compound; symmetry; theory; E_form [eV per atom]
Sc₂AsCl₂; P3̄m1; r2SCAN+rVV10; -2.07